First-principles data

m-ZrO2, nearest-neighbor Nb_Zr–H_i pair, charge +1, spin 1/2, about C1 symmetry, nucleus: Nb with 7 O at 2.05 to 2.21 Å and 1 H at 2.34 Å, part of the defect and with the most spin by PBEsol on HSE06 geometries -> spin density integrated over the atom's Voronoi cell 0.656 electrons
zinc blende GaP, P_Ga, charge +1, spin 1/2, about C3v symmetry, nucleus: Ga with 4 P at 2.34 to 2.39 Å, 6.14 Å from the atom with the most spin, mean of 3 alike by HSE -> spin density integrated over the atom's Voronoi cell 0.014 electrons, atomic s spin population ρ_s (PAW sphere) 0.003 electrons, p-orbital spin population in the atom's PAW sphere 0.003 electrons, N_d↑ − N_d↓ in the atom's PAW sphere 0.004 electrons
m-HfO2, nearest-neighbor In_Hf–Y_Hf pair, charge -1, spin 1/2, about C1 symmetry, nucleus: Y with 7 O at 2.17 to 2.34 Å, part of the defect, 4.3 Å from the atom with the most spin by DD-PBE0 on HSE06 geometries (remark: this charge is never the stable one) -> spin density integrated over the atom's Voronoi cell 0.002 electrons
zinc-blende InP in F-43m, Au on In's site, charge +1, spin 3/2, about Td symmetry, nucleus: Au with 4 P at 2.45 to 2.46 Å, part of the defect and with the most spin by PBEsol on HSE06 geometries (remark: the ground state is unsure; a mean over unlike nuclei or directions; not a gapped ground state in this method) -> spin density integrated over the atom's Voronoi cell 0.386 electrons
ZrHfO4 in Pc, No. 7, nearest-neighbor C_O–Ti_Hf pair, polar orthorhombic phase, Hf and Zr in alternate (001) planes, charge +1, spin 1/2, on the O site with 2 Hf and 1 Zr at a mean 2.11 Å, about C1 symmetry, nucleus: O with 2 Zr at 2.00 to 2.08 Å and 1 Ti at 2.33 Å, 2.64 Å from the atom with the most spin by r2SCAN on HSE06 geometries (remark: this charge is never the stable one) -> spin density integrated over the atom's Voronoi cell 0.030 electrons
α-Al2O3 in R-3c, No. 167, nearest-neighbor Zr_Al–Zr_Al pair, charge -1, spin 1/2, about Ci symmetry, nucleus: Zr with 6 O at 2.07 to 2.23 Å, part of the defect and with the most spin, mean of 2 alike by DD-PBE0 on HSE06 geometries -> spin density integrated over the atom's Voronoi cell 0.335 electrons
4H-SiC in P63mc, Sc on Si's site next to vanadium (V, which isn't a vacancy) on Si's site, 4H polytype, charge -1, spin 1/2, on the quasi-cubic site of Si and the quasi-cubic site of Si, about C1 symmetry, nucleus: Sc with 4 C at 2.10 to 2.14 Å, part of the defect, 3.09 Å from the atom with the most spin by HSE -> spin density integrated over the atom's Voronoi cell -0.007 electrons, atomic s spin population ρ_s (PAW sphere) -0.001 electrons, p-orbital spin population in the atom's PAW sphere -0.002 electrons, N_d↑ − N_d↓ in the atom's PAW sphere -0.008 electrons
diamond cubic Si, nearest-neighbor Au_Si–Mn_i pair, charge +1, spin 3/2, about C3v symmetry, nucleus: Si with 4 Si at 2.35 to 2.42 Å and 1 Mn at 2.77 Å, 2.77 Å from the atom with the most spin, mean of 3 alike by DD-PBE0 on HSE06 geometries (remark: may be spin-contaminated; sensitive to the k-mesh) -> spin density integrated over the atom's Voronoi cell 0.031 electrons
wurtzite AlN in P63mc, Ge on Al's site next to Zr on Al's site, charge -1, spin 1/2, about Cs symmetry, nucleus: Zr with 4 N at 2.01 to 2.28 Å and 1 Ge at 2.60 Å, part of the defect and with the most spin by HSE -> spin density integrated over the atom's Voronoi cell 0.478 electrons, atomic s spin population ρ_s (PAW sphere) 0.030 electrons, N_d↑ − N_d↓ in the atom's PAW sphere 0.301 electrons, atomic f spin population ρ_f (PAW sphere) 0.001 electrons
ZB GaAs, nearest-neighbor B_Ga–O_As pair, charge 0, spin 1/2, about C3v symmetry, nucleus: Ga with 4 As at 2.45 to 2.47 Å, 3.61 Å from the atom with the most spin, mean of 3 alike by HSE (remark: this charge is never the stable one) -> spin density integrated over the atom's Voronoi cell 0.040 electrons, atomic s spin population ρ_s (PAW sphere) 0.019 electrons, p-orbital spin population in the atom's PAW sphere 0.017 electrons, N_d↑ − N_d↓ in the atom's PAW sphere 0.003 electrons
HfSiO4 in I41/amd, Al on Si's site next to P on Si's site, charge +1, spin 1/2, about Cs symmetry, nucleus: Al with 4 O at 1.70 to 1.81 Å, part of the defect, 1.81 Å from the atom with the most spin by HSE -> spin density integrated over the atom's Voronoi cell -0.005 electrons, atomic s spin population ρ_s (PAW sphere) -0.003 electrons, p-orbital spin population in the atom's PAW sphere -0.006 electrons
bixbyite In2O3 in Ia-3, No. 206, Rh_In, charge +2, spin 1, on the In site with 6 O at a mean 2.18 Å, about Ci symmetry, nucleus: Rh with 6 O at 1.87 to 2.03 Å, part of the defect and with the most spin by DD-PBE0 on HSE06 geometries -> spin density integrated over the atom's Voronoi cell 1.185 electrons
alpha-GaN, Pd_Ga, charge -1, spin 1, about Cs symmetry, nucleus: Pd with 4 N at 2.14 to 2.16 Å, part of the defect and with the most spin by PBEsol on HSE06 geometries -> spin density integrated over the atom's Voronoi cell 1.028 electrons
α-quartz SiO2, nearest-neighbor Mg_Si–Li_i pair, charge 0, spin 1/2, about C1 symmetry, nucleus: Si with 4 O at 1.60 to 1.63 Å, 3.73 Å from the atom with the most spin by HSE -> spin density integrated over the atom's Voronoi cell 0.000 electrons, N_d↑ − N_d↓ in the atom's PAW sphere 0.001 electrons
zinc blende SiGe in F-43m, No. 216, Cd_Si, an ordered alloy, charge -1, spin 1/2, about Cs symmetry, nucleus: Ge with 3 Si at 2.37 to 2.38 Å and 1 Cd at 2.63 Å, with the most spin by DD-PBE0 on HSE06 geometries (remark: sensitive to the k-mesh) -> spin density integrated over the atom's Voronoi cell 0.239 electrons
wurtzite ZnO in P63mc, No. 186, nearest-neighbor Cu_Zn–Mg_Zn pair, charge +1, spin 1, about C1 symmetry, nucleus: Cu with 4 O at 1.89 to 1.90 Å, part of the defect and with the most spin by HSE -> spin density integrated over the atom's Voronoi cell 1.008 electrons, atomic s spin population ρ_s (PAW sphere) -0.009 electrons, p-orbital spin population in the atom's PAW sphere 0.017 electrons, N_d↑ − N_d↓ in the atom's PAW sphere 0.981 electrons